First-principles data

Crystal; Space group; Case; Method; Lowest zone-center optical phonon frequency (negative if imaginary) [1/cm]
Ni2CuAgIn2; Amm2; -; MACE-MPA-0 (machine-learned potential); 36.97
TiW4; Fmmm; -; MACE-MPA-0 (machine-learned potential); 71.90
Ti3IrPdIn3; P-6; -; SevenNet-l3i5 (machine-learned potential); 49.85
MgZn5Te6; P3m1; -; DFT (PBEsol); 27.56
Ta8Pt; I4/mmm; -; PET-MAD-S 1.6 (machine-learned potential); 67.21
Cs2CaCd2S4; C2/m; -; PET-OMAD-S (machine-learned potential); 41.86
Ba2Y2S5; Ima2; -; PET-OMAD-S (machine-learned potential); 52.89
LaLuSi2; Amm2; -; HSE06 hybrid DFT; 111.7
Sn3Sb2Se3Te3; C2/m; -; MACE-MPA-0 (machine-learned potential); -80.73
V6NiPd; Pm-3; -; SevenNet-l3i5 (machine-learned potential); 143.9
TaW6Ru; P4/mmm; -; DFT (PBEsol); 101.1
InGa3N2As2; P3m1; -; PET-OMAD-S (machine-learned potential); 43.61
Sc2FeGaC; P4/mmm; -; PET-OMat-S (machine-learned potential); 53.48
Ba7As3N2; I4/mmm; -; PET-MAD-S 1.6 (machine-learned potential); -129.3
Bi4Ga4Se8TeS3; Pm; -; PET-MAD-S 1.6+D3(BJ) (machine-learned potential); 17.62
Nb10Ga7; P-31m; -; PET-MAD-S 1.6 (machine-learned potential); 74.50
C8H18N2Te4; C2/m; at 0.5 GPa; r2SCAN+D3(BJ); -48.54
RuIr8; I4/mmm; -; MACE-MPA-0 (machine-learned potential); 111.7
V8Mo; I4/mmm; -; MACE-MPA-0 (machine-learned potential); 145.6
CaLa2IrO6; R-3; -; DFT (PBEsol); 102.9
Ti2NbMoC3; Cm; -; PET-OMat-S (machine-learned potential); 191.5
Na2LiCoH6; P-3m1; -; MACE-MPA-0 (machine-learned potential); 136.4
Hf3Fe4Sn; R-3m; -; MACE-MPA-0 (machine-learned potential); 100.8
Pd7Cu; Fmmm; -; DFT (PBEsol); 94.85